Relaxed structures from a DFT study of Ga on Mg's site next to Sc on Mg's site in MgO (Fm-3m)

They can include metastable forms and reference structures, such as a clean host or a free molecule. Learned potentials proposed many of the starting structures, and made any amorphous part.

A periodic cell (GaMg78O80Sc, charge -1, net moment 1 μB), relaxed in DD-r2SCAN (33.3% exact exchange):
160
Lattice="4.1658 8.3316 -8.3316 8.3316 8.3316 4.1658 8.3316 -8.3316 4.1658" pbc="T T T"
Mg 4.194 6.267 -6.26
Mg 8.329 6.247 -6.245
O 6.265 6.252 -6.235
Mg 6.251 8.342 -6.215
O 8.332 8.334 -6.239
Mg 8.336 10.423 -6.243
O 8.25 2.148 -4.165
Mg 10.364 2.101 -4.164
Mg 4.16 4.174 -4.163
O 6.233 4.182 -4.16
Mg 8.312 4.175 -4.166
O 10.409 4.17 -4.165
Mg 12.497 4.175 -4.165
O 8.334 6.248 -4.162
Mg 10.411 6.244 -4.167
Mg 6.244 6.255 -4.158
Mg 8.334 8.333 -4.16
O 10.413 8.325 -4.168
O 8.334 10.419 -4.166
Mg 10.407 10.405 -4.169
O 10.422 12.453 -4.169
O 4.175 6.246 -4.139
O 6.279 8.338 -4.129
Mg 6.228 0.002 -2.065
Mg 10.429 0.032 -2.095
O 2.093 2.096 -2.082
Mg 4.161 2.088 -2.078
O 6.23 2.086 -2.076
Mg 8.318 2.079 -2.088
O 10.415 2.101 -2.071
Mg 12.506 2.089 -2.051
O 14.595 2.1 -2.077
O 4.165 4.168 -2.076
Mg 6.246 4.167 -2.08
O 8.33 4.167 -2.082
Mg 10.414 4.164 -2.079
O 12.5 4.17 -2.078
Mg 14.587 4.173 -2.078
Mg 8.337 6.242 -2.086
O 10.42 6.244 -2.091
Mg 12.497 6.244 -2.083
O 14.571 6.248 -2.089
O 6.255 6.251 -2.08
Mg 6.257 8.339 -2.079
O 8.345 8.334 -2.093
Mg 10.424 8.33 -2.091
O 12.497 8.323 -2.093
Mg 14.565 8.328 -2.101
Mg 8.339 10.433 -2.094
O 10.418 10.41 -2.088
Mg 12.494 10.401 -2.07
O 14.569 10.403 -2.084
Mg 16.655 10.409 -2.077
Mg 10.428 12.508 -2.087
Mg 14.574 12.49 -2.088
O 8.28 0.005 -2.047
O 12.5 12.455 -2.047
O 12.56 0.066 -1.88
Mg 8.344 8.339 -0.059
O 10.415 -4.164 0.009
Mg 6.246 -2.084 0.001
O 8.321 -2.082 0.01
Mg 10.422 -2.07 0.015
O 2.119 0.014 0.005
Mg 4.169 0.001 0.008
O 6.233 -0.001 0.012
Mg 8.326 -0.002 -0.003
O 10.402 0.013 0.023
Mg 2.093 2.097 0.004
O 4.168 2.09 0.006
Mg 6.246 2.087 0.002
O 8.326 2.077 -0.007
Mg 10.416 2.083 0.006
O 12.502 2.114 0.037
Mg 14.586 2.092 0.009
Mg 4.174 4.174 0.004
O 6.248 4.161 -0.009
Mg 8.333 4.163 -0.002
O 10.42 4.166 0
Mg 12.497 4.168 0.01
O 14.582 4.169 0.001
Mg 16.685 4.193 -0.002
O 8.349 6.239 -0.024
Mg 10.416 6.247 -0.005
O 12.497 6.245 -0.002
Mg 14.567 6.241 0
Mg 6.264 6.258 -0.014
O 16.613 6.258 -0.002
Sc 18.928 6.433 -0.001
O 10.445 8.333 -0.035
Mg 12.491 8.33 -0.002
O 14.532 8.337 0
Ga 20.823 8.326 0.003
Mg 16.518 8.359 0
O 18.373 8.503 0.001
Mg 10.415 10.42 -0.008
O 12.491 10.412 0.009
Mg 14.551 10.44 0.002
Mg 12.502 0.01 0.061
O 8.396 8.396 1.881
O 8.337 4.119 2.046
O 6.258 6.256 1.99
O 4.168 -4.163 2.085
Mg 6.248 -4.166 2.082
O 8.333 -4.16 2.081
Mg 10.416 -4.162 2.083
O 6.245 -2.084 2.086
Mg 8.329 -2.084 2.079
O 10.412 -2.082 2.087
Mg 12.501 -2.086 2.09
Mg 6.243 -0.002 2.084
O 8.323 -0.007 2.081
Mg 10.409 0 2.084
O 12.499 0.002 2.095
O 6.246 2.074 2.08
Mg 8.331 2.067 2.064
O 10.417 2.072 2.084
Mg 12.503 2.093 2.092
O 14.589 2.094 2.083
O 4.174 4.176 2.082
Mg 6.263 4.173 2.084
Mg 10.412 4.156 2.089
O 12.505 4.171 2.087
Mg 14.586 4.174 2.081
O 16.67 4.183 2.075
O 10.432 6.249 2.073
Mg 12.495 6.247 2.086
Mg 8.363 6.265 2.095
O 14.568 6.251 2.088
Mg 16.667 6.265 2.079
Mg 10.416 8.34 2.057
O 12.492 8.333 2.087
O 18.751 6.259 2.175
O 14.58 0.012 4.143
O 16.67 2.118 4.129
O 8.345 -6.206 4.168
O 10.419 -4.158 4.168
O 8.329 -2.086 4.162
Mg 10.419 -2.084 4.164
O 12.495 -2.084 4.156
Mg 8.329 -0.011 4.159
O 10.408 -0.009 4.153
Mg 12.506 -0.004 4.166
O 8.336 2.036 4.162
Mg 10.438 2.057 4.165
O 12.515 2.071 4.164
Mg 14.591 2.084 4.16
Mg 8.358 4.024 4.164
O 10.48 4.087 4.167
Mg 12.51 4.15 4.169
O 14.583 4.171 4.164
Mg 16.67 4.178 4.156
O 8.501 5.881 4.165
Mg 10.432 6.198 4.168
O 12.5 6.244 4.171
Mg 12.505 -2.068 6.25
O 12.452 0.003 6.211
O 14.584 2.101 6.238
Mg 16.672 2.089 6.22
Mg 14.6 0.031 6.261

A periodic cell (GaMg78O80Sc, charge +2), relaxed in r2SCAN:
160
Lattice="4.2038 8.4076 -8.4076 8.4076 8.4076 4.2038 8.4076 -8.4076 4.2038" pbc="T T T"
O 8.401 4.213 -6.304
Ga 4.241 6.306 -6.265
O 6.232 6.306 -6.305
Mg 6.328 8.427 -6.301
O 8.401 8.398 -6.304
O 4.201 6.306 -4.274
O 8.408 2.103 -4.203
Mg 10.508 2.127 -4.203
O 12.609 2.094 -4.191
O 2.106 4.211 -4.206
Mg 4.204 4.184 -4.178
O 6.297 4.211 -4.21
Mg 8.41 4.206 -4.201
O 10.509 4.205 -4.203
Mg 6.33 6.306 -4.178
O 8.4 6.306 -4.214
Mg 10.513 6.306 -4.202
O 6.297 8.401 -4.21
Mg 8.41 8.406 -4.2
O 10.509 8.406 -4.203
O 8.408 10.509 -4.203
Mg 10.508 10.484 -4.203
O 12.609 10.518 -4.191
O 10.514 12.623 -4.197
O 12.613 14.713 -4.136
O 12.605 -0.088 -2.105
Mg 6.294 0.004 -2.098
O 8.416 -0.014 -2.106
Mg 10.491 0.042 -2.065
O 2.1 2.101 -2.098
Mg 4.202 2.1 -2.098
O 6.304 2.102 -2.104
Mg 8.402 2.11 -2.098
O 10.518 2.094 -2.103
Mg 12.612 2.136 -2.098
O 14.703 2.095 -2.1
O 4.203 4.213 -2.106
Mg 6.307 4.2 -2.101
O 8.406 4.204 -2.104
Mg 10.508 4.211 -2.101
O 12.61 4.207 -2.1
Mg 14.706 4.205 -2.103
O 16.821 4.21 -2.092
O 6.295 6.306 -2.11
Mg 8.413 6.306 -2.104
O 10.506 6.306 -2.103
Mg 12.607 6.306 -2.104
O 14.714 6.306 -2.095
O 8.406 8.408 -2.104
Mg 10.508 8.401 -2.101
O 12.61 8.405 -2.1
Mg 14.706 8.407 -2.103
O 16.821 8.401 -2.092
Mg 8.402 10.501 -2.098
O 10.518 10.518 -2.103
Mg 12.612 10.476 -2.098
O 14.702 10.517 -2.1
Mg 10.491 12.569 -2.065
Mg 14.736 12.592 -2.097
O 12.605 12.7 -2.105
Mg 6.298 -2.102 0.009
O 8.413 -2.102 -0.005
Mg 10.489 -2.102 0.036
Mg 0.034 0.042 -0.015
O 2.097 -0.007 0.008
Mg 4.207 0.003 0
O 6.306 -0.002 0
Mg 8.4 0.005 0.011
O 10.514 -0.007 -0.002
Mg 12.612 0.02 0.025
Mg 2.109 2.11 0
O 4.203 2.103 0.004
Mg 6.304 2.095 -0.005
O 8.408 2.102 0
Mg 10.506 2.11 0.009
O 12.608 2.094 -0.009
Mg 14.707 2.098 0.004
Mg 4.2 4.199 -0.002
O 6.305 4.207 0.001
Mg 8.41 4.2 -0.009
O 10.506 4.204 0.002
Mg 12.606 4.206 0.002
O 14.711 4.206 0.002
Mg 16.775 4.165 0.001
Mg 6.307 6.306 -0.024
O 8.402 6.306 -0.004
Mg 10.516 6.306 -0.01
O 12.606 6.306 0.003
Mg 14.683 6.306 0.001
O 16.827 6.306 0.013
Sc 18.897 6.306 -0.017
Mg 8.41 8.411 -0.009
O 10.506 8.408 0.002
Mg 12.606 8.405 0.002
O 14.711 8.406 0.002
Mg 16.775 8.447 0.001
O 18.921 8.396 0.007
Mg 10.506 10.501 0.009
O 12.608 10.518 -0.009
Mg 14.707 10.513 0.004
Mg 8.444 6.306 2.045
Mg 6.308 -4.201 2.104
O 8.41 -4.204 2.104
Mg 10.506 -4.206 2.109
Mg 4.233 -2.102 2.106
O 6.309 -2.102 2.102
Mg 8.403 -2.102 2.109
O 10.52 -2.102 2.099
Mg 12.61 -2.102 2.129
Mg 6.308 -0.003 2.104
O 8.41 0 2.104
Mg 10.506 0.003 2.109
O 12.611 -0.009 2.097
Mg 14.715 0.004 2.103
Mg 4.203 2.097 2.1
O 6.306 2.101 2.107
Mg 8.41 2.094 2.099
O 10.508 2.103 2.105
Mg 12.61 2.104 2.106
O 14.711 2.102 2.1
Mg 6.304 4.164 2.065
O 8.401 4.218 2.113
Mg 10.517 4.199 2.097
O 12.608 4.204 2.104
Mg 14.701 4.2 2.106
O 16.824 4.218 2.098
O 6.316 6.306 2.117
O 10.501 6.306 2.11
Mg 12.61 6.306 2.101
O 14.706 6.306 2.102
Mg 16.756 6.306 2.141
O 18.982 6.306 2.107
O 8.401 8.394 2.114
Mg 10.517 8.413 2.097
O 12.608 8.408 2.104
Mg 8.407 -4.196 4.205
O 10.511 -4.203 4.208
O 8.41 -2.102 4.204
Mg 10.5 -2.102 4.202
O 12.616 -2.102 4.21
Mg 8.407 -0.007 4.204
O 10.511 0 4.208
Mg 12.608 0.005 4.202
O 14.713 -0.003 4.205
Mg 10.516 2.094 4.203
O 12.611 2.101 4.208
Mg 14.712 2.109 4.199
O 16.815 2.102 4.204
Mg 8.442 4.162 4.189
O 10.505 4.211 4.212
Mg 12.615 4.201 4.203
O 14.713 4.206 4.204
Mg 16.808 4.199 4.215
Mg 10.542 6.306 4.187
O 12.604 6.306 4.215
Mg 12.57 -2.102 6.269
Mg 14.711 0.04 6.269
Mg 12.61 2.107 6.304
O 14.714 2.103 6.311
Mg 16.818 2.11 6.303

A periodic cell (GaMg78O80Sc), relaxed in r2SCAN:
160
Lattice="4.2038 8.4076 -8.4076 8.4076 8.4076 4.2038 8.4076 -8.4076 4.2038" pbc="T T T"
O 8.408 4.196 -6.298
Ga 4.225 6.306 -6.283
O 6.341 6.306 -6.295
Mg 8.415 6.306 -6.298
Mg 6.312 8.439 -6.296
O 8.408 8.416 -6.298
Mg 8.416 10.521 -6.299
O 8.429 12.621 -6.293
O 8.417 2.093 -4.2
Mg 10.521 2.112 -4.193
Mg 4.211 4.175 -4.198
O 6.312 4.2 -4.198
Mg 8.409 4.199 -4.201
O 10.51 4.204 -4.201
O 4.21 6.306 -4.167
Mg 6.319 6.306 -4.188
O 8.409 6.306 -4.197
Mg 10.507 6.306 -4.2
O 6.312 8.412 -4.198
Mg 8.409 8.413 -4.201
O 10.51 8.407 -4.201
O 8.417 10.519 -4.2
Mg 10.521 10.499 -4.193
O 10.543 12.62 -4.171
Mg 6.287 0.017 -2.094
O 8.367 0.029 -2.095
O 12.65 0.169 -2.065
O 2.106 2.106 -2.1
Mg 4.201 2.102 -2.097
O 6.298 2.11 -2.099
Mg 8.4 2.102 -2.1
O 10.5 2.114 -2.098
O 14.739 2.135 -2.098
Mg 12.62 2.155 -2.095
O 4.203 4.204 -2.099
Mg 6.303 4.202 -2.103
O 8.405 4.203 -2.106
Mg 10.507 4.207 -2.104
O 12.616 4.216 -2.105
Mg 14.727 4.214 -2.101
O 6.305 6.306 -2.102
Mg 8.409 6.306 -2.109
O 10.513 6.306 -2.109
Mg 12.617 6.306 -2.11
O 14.724 6.306 -2.105
O 8.405 8.409 -2.106
Mg 10.507 8.405 -2.104
O 12.616 8.395 -2.105
Mg 14.727 8.398 -2.101
O 16.836 8.398 -2.089
Mg 8.4 10.509 -2.1
O 10.5 10.498 -2.098
Mg 12.62 10.456 -2.095
O 14.739 10.477 -2.098
Mg 16.824 10.498 -2.095
O 12.65 12.443 -2.065
Mg 14.719 12.58 -2.092
Mg 10.504 0.018 -2.043
Mg 10.504 12.594 -2.043
O 10.507 -4.207 0.013
Mg 6.278 -2.102 0.026
Mg 10.46 -2.102 0.011
Mg 0.06 0.02 -0.004
O 2.114 0.008 0.001
Mg 4.201 0.005 0.006
O 6.29 0.006 0.01
Mg 8.388 -0.002 0.005
O 10.507 0.004 0.013
Mg 12.618 0.028 0.005
Mg 2.111 2.116 0.002
O 4.207 2.11 0.005
Mg 6.303 2.104 0.002
O 8.404 2.095 -0.003
Mg 10.511 2.11 0.005
O 12.613 2.129 0.02
Mg 14.714 2.11 0.003
Mg 4.208 4.206 0.002
O 6.307 4.207 -0.004
Mg 8.412 4.186 -0.018
O 10.513 4.204 -0.013
Mg 12.613 4.209 0.004
O 14.713 4.212 0.002
Mg 16.802 4.204 0.017
Mg 6.301 6.306 -0.016
O 8.412 6.306 -0.039
Mg 10.533 6.306 -0.025
O 12.623 6.306 -0.016
Mg 14.702 6.306 -0.009
O 16.818 6.306 0.003
Mg 8.412 8.425 -0.018
O 10.513 8.408 -0.013
Mg 12.613 8.402 0.004
O 14.713 8.4 0.002
Mg 16.802 8.408 0.017
O 18.951 8.399 0.033
Mg 10.511 10.502 0.005
O 12.613 10.483 0.021
Mg 14.714 10.501 0.003
O 8.341 -2.102 0.051
Sc 19.079 6.306 0.162
Mg 8.443 6.306 1.965
O 10.559 6.306 2.04
Mg 6.302 -4.209 2.109
O 8.403 -4.204 2.106
Mg 10.509 -4.202 2.103
O 6.289 -2.102 2.12
Mg 8.392 -2.102 2.111
O 10.503 -2.102 2.104
Mg 12.606 -2.102 2.114
Mg 6.302 0.005 2.109
O 8.403 0.001 2.106
Mg 10.509 -0.001 2.103
O 12.611 0 2.105
Mg 14.711 0.002 2.101
O 6.307 2.11 2.112
Mg 8.412 2.096 2.097
O 10.514 2.098 2.104
Mg 12.609 2.102 2.107
O 14.706 2.094 2.105
Mg 6.325 4.203 2.087
O 8.415 4.172 2.064
Mg 10.514 4.203 2.088
O 12.611 4.202 2.107
Mg 14.694 4.187 2.11
O 16.775 4.175 2.109
O 6.314 6.306 2.1
Mg 12.611 6.306 2.095
O 14.675 6.306 2.107
Mg 16.677 6.306 2.136
O 8.415 8.44 2.064
Mg 10.514 8.408 2.088
O 12.611 8.41 2.107
O 18.573 6.306 2.209
O 8.515 6.306 3.862
O 8.415 -6.291 4.195
Mg 8.412 -4.199 4.199
O 10.516 -4.196 4.205
O 8.408 -2.102 4.203
Mg 10.513 -2.102 4.203
O 12.616 -2.102 4.206
Mg 8.412 -0.005 4.199
O 10.516 -0.008 4.205
Mg 12.616 -0.002 4.206
O 14.715 -0.003 4.2
O 8.415 2.087 4.195
Mg 10.518 2.088 4.206
O 12.615 2.094 4.209
Mg 14.711 2.1 4.206
O 16.812 2.109 4.201
Mg 8.467 4.184 4.2
O 10.522 4.196 4.205
Mg 12.608 4.199 4.21
O 14.697 4.198 4.214
Mg 16.796 4.206 4.209
Mg 10.519 6.306 4.161
O 12.604 6.306 4.209
Mg 12.628 -2.102 6.314
Mg 14.732 0.001 6.291
O 14.714 2.094 6.316
Mg 16.82 2.108 6.301

A periodic cell (GaMg78O80Sc, charge -1, net moment 1 μB), relaxed in r2SCAN:
160
Lattice="4.2038 8.4076 -8.4076 8.4076 8.4076 4.2038 8.4076 -8.4076 4.2038" pbc="T T T"
Mg 4.232 6.328 -6.31
O 6.32 6.308 -6.292
Mg 8.405 6.305 -6.302
Mg 6.303 8.418 -6.279
O 8.41 8.409 -6.294
Mg 8.41 10.517 -6.302
Mg 10.468 2.121 -4.202
O 8.331 2.163 -4.203
Mg 4.198 4.211 -4.201
O 6.292 4.219 -4.198
Mg 8.389 4.212 -4.204
O 10.502 4.211 -4.203
Mg 12.611 4.217 -4.203
O 4.211 6.301 -4.175
Mg 6.302 6.312 -4.195
O 8.409 6.305 -4.2
Mg 10.505 6.302 -4.205
O 6.336 8.414 -4.166
Mg 8.409 8.409 -4.199
O 10.509 8.402 -4.206
O 8.41 10.515 -4.204
Mg 10.502 10.502 -4.207
O 10.517 12.575 -4.207
Mg 6.287 0.002 -2.085
O 8.359 0.005 -2.068
Mg 10.528 0.031 -2.107
O 2.111 2.114 -2.101
Mg 4.199 2.105 -2.096
O 6.289 2.105 -2.096
Mg 8.396 2.098 -2.106
O 10.509 2.118 -2.09
Mg 12.619 2.103 -2.077
O 14.726 2.117 -2.096
O 4.203 4.205 -2.095
Mg 6.303 4.205 -2.099
O 8.406 4.204 -2.101
Mg 10.51 4.202 -2.099
O 12.614 4.21 -2.096
Mg 14.718 4.209 -2.099
O 6.311 6.307 -2.099
Mg 8.413 6.298 -2.106
O 10.515 6.302 -2.11
Mg 12.611 6.302 -2.102
O 14.705 6.305 -2.107
Mg 6.314 8.415 -2.098
O 8.421 8.41 -2.113
Mg 10.52 8.407 -2.111
O 12.613 8.401 -2.112
Mg 14.7 8.405 -2.12
Mg 8.415 10.529 -2.113
O 10.513 10.506 -2.108
Mg 12.609 10.498 -2.089
O 14.703 10.5 -2.103
Mg 16.808 10.505 -2.096
Mg 10.523 12.621 -2.106
O 12.614 12.572 -2.067
Mg 14.707 12.605 -2.106
O 12.671 0.062 -1.884
Mg 8.421 8.416 -0.066
O 10.51 -4.202 0.009
Mg 6.304 -2.104 0.002
O 8.398 -2.1 0.009
Mg 10.516 -2.091 0.015
O 2.158 0.007 0.004
Mg 4.211 0 0.008
O 6.292 -0.001 0.012
Mg 8.402 -0.001 -0.003
O 10.495 0.011 0.025
Mg 2.103 2.107 0.004
O 4.206 2.109 0.006
Mg 6.303 2.106 0.001
O 8.402 2.097 -0.006
Mg 10.512 2.103 0.006
O 12.616 2.134 0.038
Mg 14.717 2.11 0.008
Mg 4.21 4.21 0.004
O 6.305 4.2 -0.008
Mg 8.409 4.201 -0.002
O 10.514 4.204 0
Mg 12.611 4.206 0.009
O 14.716 4.208 0.001
Mg 16.837 4.23 -0.003
Mg 6.319 6.313 -0.015
O 8.423 6.294 -0.025
Mg 10.511 6.306 -0.005
O 12.612 6.303 -0.001
Mg 14.701 6.298 0
O 16.774 6.316 -0.003
Sc 19.099 6.491 -0.001
O 10.542 8.409 -0.037
Mg 12.606 8.407 -0.001
O 14.669 8.413 0
Mg 16.676 8.435 -0.001
Ga 20.986 8.375 0.002
O 18.556 8.57 0.002
Mg 10.509 10.514 -0.006
O 12.606 10.508 0.009
Mg 14.686 10.534 0.002
Mg 12.617 0.01 0.067
O 8.47 8.469 1.886
O 6.31 6.309 2.016
O 4.206 -4.201 2.104
Mg 6.306 -4.204 2.101
O 8.408 -4.196 2.098
Mg 10.51 -4.202 2.103
O 6.303 -2.103 2.105
Mg 8.405 -2.103 2.098
O 10.507 -2.101 2.107
Mg 12.614 -2.107 2.109
Mg 6.301 -0.002 2.103
O 8.398 -0.006 2.101
Mg 10.503 0 2.104
O 12.612 0.002 2.115
O 6.304 2.094 2.1
Mg 8.407 2.088 2.083
O 10.511 2.092 2.103
Mg 12.616 2.114 2.111
O 14.721 2.113 2.101
O 4.211 4.213 2.102
Mg 6.319 4.21 2.102
O 8.413 4.161 2.066
Mg 10.507 4.196 2.108
O 12.618 4.21 2.106
Mg 14.719 4.211 2.1
O 16.821 4.221 2.093
Mg 8.438 6.325 2.107
O 10.525 6.306 2.092
Mg 12.609 6.305 2.105
O 14.703 6.308 2.106
Mg 16.818 6.322 2.098
Mg 10.507 8.416 2.082
O 12.609 8.408 2.104
O 18.919 6.312 2.187
O 8.414 -6.244 4.206
O 10.515 -4.195 4.206
O 8.405 -2.103 4.201
Mg 10.514 -2.103 4.202
O 12.609 -2.103 4.195
Mg 8.406 -0.01 4.197
O 10.503 -0.008 4.192
Mg 12.62 -0.003 4.204
O 14.711 0.01 4.18
O 8.412 2.059 4.2
Mg 10.533 2.079 4.203
O 12.628 2.092 4.202
Mg 14.724 2.104 4.198
O 16.822 2.137 4.166
Mg 8.434 4.068 4.202
O 10.571 4.131 4.205
Mg 12.622 4.19 4.207
O 14.716 4.209 4.202
Mg 16.822 4.215 4.195
O 8.569 5.948 4.204
Mg 10.527 6.264 4.206
O 12.616 6.3 4.209
Mg 12.617 -2.089 6.306
O 12.569 0.003 6.269
Mg 14.737 0.03 6.312
O 14.716 2.118 6.296
Mg 16.824 2.103 6.283
